Relaxed structures from a DFT study of P on Sb's site at the Sb core of the 30° Shockley partial in GaSb (F-43m)

They can include metastable forms and reference structures, such as a clean host or a free molecule. Learned potentials proposed many of the starting structures, and made any amorphous part.

The defect in the dipole's cell (Ga288PSb287, charge +2), relaxed in r2SCAN:
576
Lattice="23.1983 -21.2788 1.0439 21.9976 21.2788 -0.9209 0 0 17.3492" pbc="T T T"
Sb 13.517 10.179 -0.391
Ga 16.04 11.051 -0.254
Ga 31.073 11.067 -0.318
Sb 18.597 6.633 -0.202
Sb 26.127 6.625 -0.169
Ga 21.108 7.508 -0.169
Ga 28.623 7.505 -0.226
Sb 21.081 10.165 -0.185
Sb 28.59 10.158 -0.234
Ga 23.588 11.044 -0.181
Sb 16.07 13.717 -0.224
Ga 18.591 14.594 -0.154
Ga 26.09 14.587 -0.176
Ga 18.664 3.979 -0.129
Ga 26.2 3.97 -0.107
Sb 23.591 13.702 -0.144
Sb 26.112 17.242 -0.091
Sb 18.661 17.255 -0.061
Ga 16.436 0.449 0.037
Ga 21.182 18.153 -0.039
Sb 13.993 -0.504 0.139
Ga 23.824 0.429 0.052
Ga 14.042 -3.158 0.313
Ga 29.069 -3.098 0.266
Sb 31.694 -7.505 0.434
Sb 34.228 -3.88 0.434
Ga 11.598 -6.808 0.481
Ga 34.212 -6.567 0.535
Sb 11.619 -4.188 0.483
Sb 9.076 -7.579 0.635
Ga 6.595 -3.131 0.77
Ga 36.773 -3.04 0.926
Sb 6.681 -0.459 0.88
Ga 4.242 0.484 1.013
Sb 44.607 -0.458 1.175
Ga 42.128 0.446 1.248
Sb 4.58 3.121 1.299
Sb 36.94 -0.395 1.414
Ga 7.145 3.959 1.357
Sb 7.19 6.629 1.471
Ga 37.319 4.058 1.622
Sb 37.356 6.697 1.662
Ga 9.718 7.499 1.694
Sb 10.37 -0.672 1.846
Sb 12.362 3.051 1.83
Sb 34.835 3.216 1.828
Ga 32.362 7.566 1.798
Sb 32.34 10.206 1.823
Ga 12.256 11.093 1.752
Sb 14.81 6.637 1.861
Sb 29.887 6.636 1.934
Sb 17.309 10.176 1.929
Ga 27.338 11.038 1.943
Ga 14.865 3.978 1.952
Ga 29.949 3.979 2.005
Sb 22.368 6.624 2.009
Ga 17.326 7.516 1.953
Ga 24.87 7.502 2
Sb 24.839 10.159 1.985
Ga 19.823 11.052 1.981
Sb 19.84 13.713 2.02
Sb 27.33 13.691 1.975
Ga 22.349 14.596 2.035
Sb 32.523 -0.439 2.131
Sb 19.934 3.09 2.064
Sb 27.462 3.088 2.065
Ga 22.438 3.968 2.075
Sb 22.403 17.256 2.128
Ga 24.909 18.153 2.102
Sb 25.128 -0.455 2.211
Ga 12.728 0.44 2.236
Ga 20.076 0.439 2.236
Ga 27.623 0.433 2.168
Ga 22.77 -17.265 2.344
Sb 17.582 -0.45 2.275
Sb 20.267 -18.166 2.383
Sb 22.838 -14.609 2.433
Ga 25.35 -13.726 2.441
Ga 22.834 -6.642 2.442
Sb 22.77 -3.986 2.371
Ga 17.753 -3.104 2.395
Ga 25.275 -3.109 2.375
Ga 17.851 -13.707 2.497
Sb 17.855 -11.056 2.524
Sb 25.373 -11.067 2.475
Ga 20.354 -10.177 2.476
Ga 27.89 -10.19 2.52
Sb 20.331 -7.522 2.459
Sb 27.881 -7.53 2.495
Ga 15.314 -6.665 2.538
Sb 15.275 -4.013 2.488
Sb 30.355 -3.981 2.478
Ga 32.865 -3.056 2.531
Ga 30.396 -6.642 2.577
Ga 10.333 -3.248 2.584
Sb 32.942 -11.1 2.686
Ga 12.844 -10.204 2.656
Sb 12.825 -7.558 2.68
Sb 35.477 -7.505 2.738
Ga 34.813 0.704 2.668
Ga 7.825 -6.711 2.82
Sb 7.841 -4.067 2.877
Ga 8.116 0.448 2.939
Ga 38.009 -6.658 2.977
Sb 38.067 -3.994 3.07
Ga 40.613 -3.128 3.158
Sb 3.079 -0.458 3.196
Ga 0.6 0.455 3.275
Sb 40.893 -0.472 3.401
Ga 38.423 0.396 3.514
Sb 8.444 3.056 3.524
Sb 38.541 3.088 3.737
Ga 36.111 7.567 3.848
Ga 11.006 3.883 3.927
Sb 10.996 6.573 3.894
Sb 13.516 10.179 3.949
Ga 33.629 4.17 3.988
Sb 33.591 6.778 3.98
Ga 13.514 7.5 4.004
Ga 31.091 11.056 4.017
Sb 18.594 6.63 4.138
Ga 28.632 7.516 4.108
Sb 28.595 10.168 4.102
Ga 16.037 11.059 4.086
Sb 16.059 13.727 4.119
Sb 16.146 3.092 4.162
Sb 31.21 3.09 4.158
Ga 18.661 3.972 4.215
Ga 26.202 3.968 4.228
Sb 26.137 6.625 4.165
Ga 21.105 7.507 4.171
Sb 21.083 10.166 4.152
Ga 23.59 11.048 4.157
Sb 23.602 13.708 4.192
Ga 18.582 14.596 4.19
Ga 26.106 14.594 4.161
Sb 26.16 17.256 4.239
Ga 31.279 0.408 4.31
Sb 23.708 3.086 4.254
Sb 18.641 17.257 4.291
Ga 21.159 18.152 4.307
Sb 28.806 -0.456 4.392
Sb 21.38 -0.45 4.391
Ga 16.268 0.445 4.417
Ga 23.87 0.433 4.37
Sb 24.008 -18.16 4.507
Ga 26.53 -17.262 4.518
Ga 21.509 -3.104 4.53
Sb 13.761 -0.477 4.533
Ga 19.023 -17.27 4.567
Sb 19.087 -14.612 4.65
Sb 26.602 -14.606 4.613
Ga 21.587 -13.723 4.609
Sb 21.603 -11.064 4.643
Ga 24.11 -10.184 4.64
Sb 24.091 -7.526 4.621
Ga 26.603 -6.652 4.648
Ga 19.076 -6.644 4.628
Sb 19.016 -3.989 4.563
Sb 26.545 -3.995 4.568
Ga 14.004 -3.125 4.643
Ga 29.053 -3.102 4.61
Ga 29.129 -13.736 4.673
Sb 29.163 -11.068 4.7
Ga 16.606 -10.182 4.704
Sb 16.582 -7.532 4.693
Sb 14.115 -11.075 4.792
Ga 31.686 -10.18 4.827
Sb 31.7 -7.503 4.77
Ga 11.538 -6.635 4.837
Sb 11.51 -3.959 4.846
Sb 34.249 -3.882 4.768
Ga 34.221 -6.569 4.868
Sb 9.068 -7.574 4.972
Ga 6.672 -3.143 5.095
Ga 36.818 -3.083 5.243
Sb 6.943 -0.479 5.184
Ga 34.9 0.699 5.183
Ga 4.439 0.451 5.321
Sb 44.525 -0.458 5.543
Ga 42.043 0.449 5.633
Sb 4.602 3.109 5.627
Sb 37.187 -0.465 5.699
Ga 7.144 3.976 5.687
Sb 7.197 6.641 5.8
Ga 37.344 4.067 5.918
Sb 37.363 6.706 5.998
Ga 9.726 7.499 6.023
Sb 34.876 3.198 6.079
Ga 12.256 11.098 6.09
Sb 12.322 3.028 6.193
Sb 14.796 6.62 6.205
Ga 32.354 7.575 6.183
Sb 32.338 10.212 6.182
Ga 14.845 3.954 6.296
Ga 29.939 3.983 6.305
Sb 22.372 6.625 6.345
Sb 29.878 6.639 6.273
Ga 17.316 7.506 6.291
Ga 24.874 7.501 6.333
Sb 17.305 10.169 6.264
Sb 24.837 10.156 6.322
Ga 19.822 11.045 6.317
Ga 27.336 11.031 6.283
Sb 27.324 13.683 6.32
Sb 32.747 -0.382 6.413
Sb 19.942 3.092 6.402
Sb 27.454 3.087 6.406
Ga 22.443 3.969 6.413
Sb 19.843 13.707 6.353
Ga 22.353 14.594 6.367
Ga 24.921 18.157 6.424
Ga 20.11 0.44 6.535
Sb 22.415 17.254 6.453
Sb 17.625 -0.453 6.552
Sb 25.087 -0.458 6.577
Ga 27.569 0.432 6.551
Sb 20.253 -18.164 6.725
Ga 22.76 -17.264 6.685
Sb 22.764 -3.987 6.716
Ga 17.751 -3.106 6.719
Ga 25.268 -3.111 6.717
Sb 22.834 -14.608 6.772
Ga 17.858 -13.703 6.831
Ga 25.345 -13.717 6.78
Sb 25.375 -11.059 6.812
Ga 20.354 -10.175 6.817
Sb 20.326 -7.519 6.804
Sb 27.892 -7.52 6.829
Ga 22.829 -6.644 6.785
Sb 15.269 -4.007 6.802
Sb 30.379 -3.959 6.809
Ga 12.566 0.424 6.767
Sb 17.855 -11.053 6.867
Ga 27.894 -10.183 6.858
Ga 15.317 -6.662 6.861
Ga 30.411 -6.626 6.91
Ga 32.894 -3.019 6.853
Sb 32.945 -11.1 7.021
Ga 12.846 -10.214 6.961
Sb 12.83 -7.571 6.952
Sb 35.473 -7.501 7.08
Ga 10.305 -3.254 7.137
Ga 7.817 -6.724 7.165
Ga 38.002 -6.652 7.33
Sb 7.816 -4.085 7.254
Sb 38.048 -3.987 7.438
Ga 40.59 -3.115 7.511
Sb 3.122 -0.451 7.467
Ga 7.941 0.482 7.485
Ga 0.643 0.457 7.557
Sb 10.289 -0.664 7.744
Sb 40.78 -0.45 7.799
Sb 8.396 3.091 7.883
Ga 38.287 0.483 7.95
Sb 38.514 3.144 8.087
Sb 10.985 6.581 8.236
Ga 36.107 7.578 8.186
Ga 10.978 3.896 8.279
Ga 33.645 4.01 8.3
Sb 33.625 6.668 8.307
Ga 13.507 7.502 8.343
Sb 13.516 10.18 8.285
Ga 28.622 7.503 8.45
Sb 28.589 10.156 8.442
Ga 16.04 11.051 8.422
Ga 31.073 11.066 8.358
Sb 16.163 3.087 8.499
Sb 31.177 3.12 8.484
Ga 18.665 3.982 8.549
Sb 18.6 6.637 8.474
Sb 26.125 6.623 8.506
Ga 21.11 7.51 8.507
Sb 21.082 10.168 8.491
Ga 23.588 11.045 8.495
Sb 16.07 13.718 8.452
Sb 23.591 13.704 8.532
Ga 18.592 14.595 8.522
Ga 26.09 14.588 8.5
Ga 31.406 0.475 8.556
Sb 23.702 3.083 8.596
Ga 26.198 3.968 8.569
Sb 26.122 17.245 8.582
Sb 18.664 17.257 8.615
Ga 21.186 18.155 8.638
Sb 21.321 -0.45 8.749
Sb 28.911 -0.447 8.688
Ga 16.454 0.449 8.735
Ga 23.817 0.428 8.728
Sb 24.016 -18.16 8.836
Ga 26.536 -17.264 8.844
Sb 14.012 -0.479 8.832
Ga 19.022 -17.268 8.914
Sb 26.606 -14.607 8.942
Ga 21.587 -13.724 8.95
Sb 18.995 -3.983 8.904
Sb 26.557 -3.988 8.902
Ga 21.492 -3.103 8.87
Ga 29.068 -3.098 8.94
Sb 19.084 -14.609 8.99
Ga 29.132 -13.737 9.008
Sb 21.608 -11.065 8.98
Sb 29.162 -11.07 9.038
Ga 16.591 -10.18 9.043
Ga 24.115 -10.183 8.979
Sb 16.56 -7.526 9.036
Sb 24.1 -7.524 8.957
Ga 19.058 -6.64 8.969
Ga 26.613 -6.648 8.983
Ga 14.033 -3.141 8.982
Sb 14.089 -11.048 9.139
Sb 31.695 -7.506 9.109
Sb 34.229 -3.881 9.109
Ga 31.686 -10.185 9.163
Ga 11.607 -6.82 9.176
Ga 34.212 -6.568 9.21
Sb 11.623 -4.208 9.185
Sb 9.077 -7.581 9.309
Ga 6.609 -3.13 9.44
Ga 36.774 -3.04 9.601
Sb 6.655 -0.453 9.597
Ga 4.222 0.481 9.714
Sb 44.62 -0.458 9.858
Ga 42.138 0.445 9.926
Sb 4.569 3.121 9.975
Ga 7.122 3.99 10.043
Sb 36.941 -0.395 10.087
Sb 7.182 6.649 10.153
Ga 37.32 4.058 10.295
Sb 37.356 6.698 10.336
Ga 9.719 7.494 10.371
Ga 12.256 11.092 10.428
Sb 12.354 3.04 10.514
Sb 34.836 3.217 10.502
Sb 14.806 6.634 10.537
Ga 32.361 7.569 10.475
Sb 32.339 10.209 10.501
Ga 14.857 3.974 10.625
Sb 29.887 6.637 10.61
Ga 17.323 7.514 10.628
Sb 17.308 10.175 10.605
Ga 27.337 11.037 10.618
Sb 27.33 13.689 10.65
Sb 10.365 -0.671 10.663
Sb 19.932 3.09 10.743
Sb 27.463 3.088 10.74
Ga 29.949 3.98 10.68
Sb 22.367 6.624 10.686
Ga 24.87 7.502 10.676
Sb 24.838 10.158 10.661
Ga 19.823 11.052 10.656
Sb 19.841 13.713 10.696
Ga 22.351 14.597 10.711
Sb 32.523 -0.439 10.804
Ga 27.622 0.433 10.842
Ga 22.436 3.968 10.752
Sb 22.409 17.257 10.804
Ga 24.917 18.155 10.779
Sb 25.128 -0.455 10.884
Ga 20.075 0.439 10.924
Ga 22.773 -17.267 11.021
Sb 22.769 -3.986 11.045
Ga 25.274 -3.109 11.049
Sb 17.58 -0.448 10.977
Ga 12.73 0.433 10.954
Sb 20.27 -18.167 11.058
Sb 22.841 -14.611 11.108
Ga 25.353 -13.728 11.118
Ga 20.354 -10.176 11.15
Sb 20.33 -7.521 11.132
Ga 22.833 -6.642 11.116
Ga 17.745 -3.101 11.075
Ga 17.852 -13.707 11.171
Sb 17.855 -11.056 11.198
Sb 25.375 -11.069 11.15
Ga 27.892 -10.194 11.198
Sb 27.882 -7.533 11.17
Ga 15.307 -6.654 11.216
Sb 15.261 -3.999 11.165
Sb 30.355 -3.982 11.152
Ga 32.864 -3.057 11.205
Ga 12.842 -10.198 11.345
Ga 30.397 -6.643 11.251
Ga 10.34 -3.252 11.296
Ga 34.813 0.704 11.34
Sb 32.943 -11.103 11.362
Sb 12.82 -7.549 11.385
Sb 35.477 -7.506 11.414
Ga 7.824 -6.712 11.493
Sb 7.845 -4.072 11.553
Ga 38.009 -6.658 11.653
Sb 38.067 -3.994 11.745
Ga 8.119 0.448 11.657
Ga 40.613 -3.129 11.833
Sb 3.09 -0.458 11.905
Ga 0.608 0.453 11.967
Sb 40.894 -0.473 12.075
Ga 38.424 0.395 12.187
Sb 8.427 3.062 12.195
Sb 38.543 3.087 12.41
Ga 36.112 7.563 12.523
Ga 10.988 3.867 12.609
Sb 10.992 6.562 12.573
Sb 13.514 10.172 12.625
Ga 33.63 4.17 12.662
Sb 33.591 6.777 12.655
Ga 13.508 7.491 12.681
Ga 31.093 11.063 12.695
Sb 16.135 3.085 12.838
Sb 31.211 3.09 12.832
Sb 18.589 6.626 12.813
Sb 26.139 6.627 12.841
Ga 21.102 7.505 12.846
Ga 28.634 7.52 12.784
Sb 21.082 10.165 12.827
Sb 28.597 10.174 12.778
Ga 23.59 11.048 12.832
Ga 16.034 11.054 12.762
Sb 16.058 13.724 12.794
Ga 26.11 14.596 12.837
Sb 23.71 3.087 12.93
Ga 18.653 3.968 12.892
Ga 26.204 3.97 12.904
Sb 23.605 13.709 12.868
Ga 18.58 14.593 12.866
Sb 26.167 17.256 12.916
Ga 23.876 0.434 13.047
Ga 31.28 0.407 12.984
Sb 18.64 17.255 12.966
Ga 21.158 18.151 12.982
Sb 21.388 -0.45 13.07
Sb 28.807 -0.457 13.065
Ga 16.243 0.441 13.122
Sb 24.01 -18.161 13.187
Ga 19.025 -17.271 13.242
Ga 26.533 -17.264 13.2
Sb 19.016 -3.991 13.237
Sb 26.545 -3.996 13.242
Ga 21.508 -3.105 13.205
Sb 19.088 -14.613 13.323
Sb 26.603 -14.608 13.293
Ga 21.588 -13.724 13.283
Sb 21.604 -11.065 13.317
Ga 24.111 -10.185 13.314
Sb 24.092 -7.527 13.295
Ga 26.604 -6.654 13.322
Ga 19.077 -6.645 13.303
Ga 13.99 -3.11 13.322
Ga 29.053 -3.103 13.284
Sb 13.719 -0.467 13.275
Ga 29.131 -13.739 13.365
Sb 29.163 -11.071 13.383
Ga 16.606 -10.18 13.378
Sb 16.582 -7.53 13.366
Sb 31.7 -7.504 13.444
Sb 34.248 -3.882 13.442
Sb 14.118 -11.081 13.47
Ga 31.685 -10.181 13.502
Ga 11.528 -6.597 13.543
Ga 34.22 -6.569 13.543
Sb 11.489 -3.909 13.584
Sb 9.07 -7.564 13.65
Ga 6.68 -3.142 13.769
Ga 36.817 -3.083 13.917
Sb 6.998 -0.49 13.904
Ga 34.899 0.698 13.855
Ga 4.482 0.446 14.029
Sb 44.517 -0.459 14.223
Ga 42.037 0.45 14.31
Sb 4.612 3.106 14.308
Sb 37.186 -0.465 14.371
Ga 7.162 3.949 14.385
Sb 7.202 6.621 14.489
Ga 37.345 4.062 14.591
Sb 37.366 6.7 14.671
Ga 9.725 7.498 14.698
Sb 34.876 3.196 14.753
Ga 12.255 11.096 14.764
Sb 12.27 2.955 14.882
Sb 14.775 6.586 14.879
Sb 29.88 6.64 14.948
Ga 32.355 7.575 14.857
Sb 17.297 10.154 14.938
Sb 32.339 10.212 14.857
Ga 14.808 3.906 14.971
Ga 29.94 3.984 14.979
Sb 22.375 6.629 15.019
Ga 17.299 7.485 14.965
Ga 24.878 7.508 15.007
Sb 24.846 10.166 14.996
Ga 19.814 11.036 14.992
Ga 27.346 11.049 14.958
Sb 19.84 13.7 15.027
Sb 27.343 13.706 14.996
Ga 22.35 14.589 15.041
Sb 32.747 -0.383 15.087
Sb 19.943 3.092 15.075
Sb 27.456 3.087 15.08
Ga 22.445 3.972 15.087
Sb 22.413 17.25 15.126
Ga 24.919 18.153 15.097
Sb 17.635 -0.457 15.226
Ga 20.117 0.441 15.21
Ga 27.574 0.432 15.225
Sb 25.093 -0.458 15.252
Sb 20.252 -18.164 15.401
Ga 22.76 -17.264 15.361
Sb 22.833 -14.607 15.448
Sb 22.767 -3.988 15.388
Ga 17.751 -3.111 15.394
Ga 25.27 -3.111 15.391
Ga 17.858 -13.704 15.504
Ga 25.344 -13.718 15.457
Sb 17.858 -11.054 15.539
Sb 25.375 -11.059 15.487
Ga 20.356 -10.176 15.491
Ga 27.893 -10.182 15.536
Sb 20.328 -7.521 15.477
Sb 27.891 -7.52 15.505
Ga 15.32 -6.661 15.536
Ga 22.831 -6.645 15.459
Sb 15.269 -4.009 15.472
Sb 30.378 -3.959 15.483
Ga 32.894 -3.019 15.527
Ga 12.37 0.325 15.535
Ga 12.847 -10.217 15.635
Sb 12.835 -7.574 15.626
Ga 30.41 -6.626 15.584
Sb 32.944 -11.101 15.696
Sb 35.472 -7.503 15.755
Ga 7.841 -6.685 15.843
Sb 7.843 -4.035 15.941
Ga 10.295 -3.047 15.879
Ga 38.001 -6.653 16.004
Sb 38.046 -3.988 16.113
Sb 3.115 -0.455 16.14
Ga 40.587 -3.116 16.185
Ga 8.174 0.361 16.185
Ga 0.639 0.459 16.231
P 10.3 -0.695 16.517
Sb 40.772 -0.451 16.473
Ga 38.281 0.482 16.625
Sb 8.441 3.024 16.562
Sb 38.512 3.143 16.762
Sb 10.988 6.591 16.911
Ga 36.109 7.57 16.858
Ga 10.979 3.914 16.953
Ga 33.645 4.008 16.974
Sb 33.626 6.665 16.981
Ga 13.51 7.502 17.016
Ga 31.407 0.475 17.23
Sb 16.158 3.085 17.17
Sb 31.178 3.119 17.159
Sb 23.705 3.084 17.269
Sb 21.331 -0.451 17.42
Sb 28.912 -0.447 17.364
Sb 24.018 -18.159 17.512
Ga 26.54 -17.265 17.52
Ga 21.496 -3.104 17.543
Ga 19.019 -17.267 17.588
Sb 26.607 -14.608 17.617
Ga 21.585 -13.723 17.624
Sb 24.1 -7.523 17.632
Ga 19.062 -6.644 17.643
Sb 19.001 -3.987 17.575
Sb 26.557 -3.987 17.577
Sb 19.083 -14.609 17.664
Ga 29.135 -13.742 17.686
Sb 21.607 -11.064 17.655
Sb 29.163 -11.073 17.714
Ga 16.595 -10.184 17.715
Ga 24.114 -10.182 17.653
Sb 16.566 -7.531 17.706
Ga 26.612 -6.646 17.658
Sb 14.094 -11.058 17.807
Ga 31.684 -10.184 17.837
